Simulation summary

[Stillinger-Weber (force field)] Hg3Cd2S2Te3 (No. 160): mean atomic volume = 30 A^3/atom
[r²SCAN+SOC] ScHfRhZn (P4mm): mean atomic volume = 18 A^3/atom
[PET-OMAD-S (machine-learned potential)] Pt3La3P2 (No. 63): mean atomic volume = 22 A^3/atom
[PBEsol] RuCoCuAl (F-43m): mean atomic volume = 12 A^3/atom